{"compound": "a free-standing (111) film of 5 cation layers cut from polar orthorhombic (Pca21) HfO2", "system": "polar axis c, 1×2 cell, with 3 × (F⁻ added on the positive face and O replaced by F on the negative face) per 90 Å² cell", "method": "one-shot HSE06 on r2SCAN+rVV10 orbitals and geometries", "remark": "not checked against measurements; the k-mesh can miss a band edge", "IE (positive polar face) [eV]": 7.81, "IP (P⁻ surface) [eV]": 7.09, "Eea (positively polarised face) [eV]": 2.30, "electron affinity χ of the negatively poled surface [eV]": 1.58, "calculated E_gap (counting any surface states) [eV]": 5.50}
{"compound": "the aqueous conversion of [Ce(SO4)2(H2O)6]⁻ (tricapped trigonal prismatic, doublet, ligand bound by 3 sulfuryl O) to [Ce(SO4)2(H2O)7]⁻ (capped square antiprismatic, doublet, ligand bound by 2 sulfuryl O)", "system": "balanced by liquid water; ligand, in any protonation state: sulfate", "method": "LC-ωPBE-D3(BJ)/SMD//B3LYP-D4 with no outer waters", "remark": "not checked against measurements", "standard ΔG at 25 °C [kJ mol⁻¹]": 19.5}
{"compound": "m-phase ZrO2 (P21/c) with a germanium content of 9.38% of all cations", "system": "stress-free, one quasi-random Zr29Ge3O64 cell", "method": "r2SCAN+rVV10", "remark": "the monoclinic phase is strongly distorted", "tr(ε^S)/3 (static, relative)": 19.9, "minimum principal value of the static relative permittivity tensor at fixed strain": 16.9, "intermediate principal low-frequency dielectric constant at constant strain, ionic plus electronic": 20.4, "largest principal static dielectric constant at fixed strain": 22.4}
{"compound": "wurtzite GaN with Lu on 50% of the cation sites", "system": "stress-free, one quasi-random Ga24Lu24N48 cell", "method": "r2SCAN+rVV10", "remark": "not checked against measurements", "a-axis lattice parameter [Å]": 3.471, "unit-cell parameter c [Å]": 5.215}
{"compound": "interstitial-type H defect near the boundary of non-crystalline HfO2 on non-crystalline InGaZn4O7", "system": "0.7 Å into the amorphous HfO2 from interface 2, bonded to 1 O at charge +1, bonded to 1 In + 1 Zn at charge -1", "method": "HSE06", "remark": "one site in one model; one charge is only metastable; its depth differs with its charge; this method missed its lab check; includes rebonding", "mass-weighted displacement ΔQ between charge states +1 and -1 [amu^½ Å]": 10.2}
{"compound": "non-crystalline In–Ga–Zn oxide with [In]:[Ga]:[Zn] = 10:1:1", "system": "In atom (bonded to 6 O; 2.61 Å from the defect) at interstitial H (charge +1; as a hydroxyl; nearest metals Zn at 2.4 Å, In at 2.6 Å, Ga at 2.6 Å, In at 2.7 Å and In at 2.8 Å)", "method": "LAK on r2SCAN geometries", "remark": "such values missed their lab check, which had only other elements; a learned potential made the glass; the sign means little, as η is near 1", "¹¹⁵In NQCC (C_Q) [MHz]": -122}
{"compound": "amorphous InGaZnO4 quenched at 3 K/ps", "system": "O atom (neighbours Ga at 1.78 Å (which has 4 O), Zn at 2.02 Å (4 O), In at 2.18 Å (5 O); 2.22 Å from the defect) at an O vacancy (charge +2; the missing O was bonded to 2 In and 1 Ga; nearest metals In at 2.5 Å, In at 2.6 Å, Ga at 2.6 Å, Ga at 3.2 Å and Zn at 3.2 Å)", "method": "r2SCAN with a full core hole", "remark": "such values missed their lab check; a learned potential made the glass", "E_onset(with defect) − E_onset(without defect) for the same atom's O K-edge absorption [eV]": -1.05, "O K-edge XAS centroid shift vs. the same atom in the defect-free structure [eV]": 0.05}
{"compound": "adsorbate-free Ir(111)", "system": "O atom (in OS; bonded to S, and to Ir of the surface) of reacted SOCl2 (split into OS (on Ir) and 2 × Cl (on Ir)), coverage 0.98 per nm²", "method": "RPBE ΔSCF on r2SCAN+rVV10 geometries", "remark": "other products may be lower", "O 1s core-level binding energy relative to EF (calibrated against one experimental peak) [eV]": 530.14}